Crystal  Symmetry  System  Theory  Result
Nb$_{2}$Ni  Fmmm  Fmmm site ordering  HSE  calculated band gap E$_{g}$ 0.00 eV
Ca$_{6}$Y$_{2}$O  Fm$\bar{3}$m  -  r²SCAN  cell volume per atom 33.6 A^3/atom
MnCrP$_{2}$  P6$_{3}$/mmc  -  HSE  calculated band gap E$_{g}$ 0.00 eV
Ti$_{2}$Hf$_{2}$O$_{7}$  C2/m  same cell size and shape as Lu$_{2}$Hf$_{2}$O$_{7}$  GGA-PBEsol  reflectivity at 589 nm 12.18 %; 589 nm refractive index 2.071; k (589 nm) 0.044; 193 nm refractive index 2.267; k (193 nm) 1.257
CuAu-ordered Ga$_{2}$PAs  P$\bar{4}$m2  -  r²SCAN  mass density 4.750 g cm⁻³; mean nearest-neighbour distance 2.392 angstrom; lattice parameter along the a axis 3.928 angstrom; c 5.557 angstrom; average nearest-neighbor distance at the 4-coordinate Ga site 2.406 angstrom
Nb2WReS8  Pmm2  Pmm2 order with 0% unlike pairs  SG4  density of states within about 0.4 eV of the Fermi energy 0.468 states/eV per atom
IrCo5  P-62m  +3.6% shear strain between [1-100] and [0001]  PBEsol+DMFT  calculated band gap E$_{g}$ 0.00 eV
Mo3VS8  P-6m2  -  rSCAN  density of states within about 0.4 eV of the Fermi energy 0.090 states/eV per atom; spin polarisation near the Fermi level -37.98 %; maximum local spin moment 0.983 Bohr magnetons
Pd$_{4}$AuCuSn$_{2}$  Pmmm  under biaxial strain of -4.5% in the (001) plane  DFT-LDA  cell volume per atom 15.1 A^3/atom
BaIrPb  P4/nmm  at 4 GPa  r²SCAN  cell volume per atom 27.2 A^3/atom
GeBi$_{6}$Te$_{10}$  R$\bar{3}$m  under biaxial strain of -2.4% in the (0001) plane  rev-vdW-DF2  calculated minimum direct band gap 0.540 eV
BaSbO$_{3}$  C2/m  -  SevenNet-l3i5 (machine-learned potential)  lowest optical phonon frequency at Γ (imaginary shown as negative) 28.30 cm^-1